Simulation summary

B1 MgO, Na_Mg-H_i associate, charge -1, spin 1/2, about C3v symmetry, nucleus: H with 1 Na at 1.84 Å, 3 Mg at 1.86 Å and 4 O at 1.95 to 2.00 Å, part of the defect and with the most spin / HSE (remark: this charge is never the stable one) / ¹H isotropic hyperfine coupling constant: 1246 MHz / axial component b of the ¹H hyperfine tensor (with A∥ = a + 2b): -0.21 MHz / net spin within the atom's Voronoi cell: 0.536 electrons / net s-electron spin within the atom's projector augmented-wave sphere: 0.320 electrons / p contribution to the site's PAW-sphere spin magnetisation: 0.001 electrons
cubic Y2O3 (Ia-3), Al on Y's site next to interstitial H, charge +2, spin 1/2, on the Y site with 6 O at a mean 2.28 Å, about C1 symmetry, nucleus: H with 1 O at 0.98 Å and 2 Y at 2.74 Å, part of the defect, 3.6 Å from the atom with the most spin / PBEsol on HSE06 geometries / ¹H isotropic hyperfine coupling constant: -0.26 MHz / axial component b of the ¹H hyperfine tensor (with A∥ = a + 2b): 1.17 MHz / net spin within the atom's Voronoi cell: 0.000 electrons
theta-Al2O3 (C2/m), Si on Al's site next to interstitial H, charge +1, spin 1/2, on the Al site with 4 O at a mean 1.77 Å, about C1 symmetry, nucleus: H with 1 O at 1.41 Å, part of the defect and with the most spin / DD-PBE0 on HSE06 geometries (remark: this charge is never the stable one) / ¹H isotropic hyperfine coupling constant: 743 MHz / axial component b of the ¹H hyperfine tensor (with A∥ = a + 2b): 14.9 MHz / net spin within the atom's Voronoi cell: 0.477 electrons
beta-Ga2O3 (No. 12), Be_Ga-H_i associate, charge +1, spin 1/2, on the Ga site with 4 O at a mean 1.84 Å, about C1 symmetry, nucleus: H with 1 O at 0.97 Å, part of the defect, 3.14 Å from the atom with the most spin / DD-PBE0 on HSE06 geometries / ¹H isotropic hyperfine coupling constant: -0.47 MHz / axial component b of the ¹H hyperfine tensor (with A∥ = a + 2b): 2.00 MHz / net spin within the atom's Voronoi cell: 0.001 electrons